Computed values

PBE0 run on baddeleyite-type hafnium oxide, Cu–S complex (Cuᵢ–S_O) (remark: S_O–Cu_i(+6) may not be converged; a level of S_O–Cu_i may be missing) finished: (6+/4+) thermodynamic transition level above the valence band edge = 1.41 eV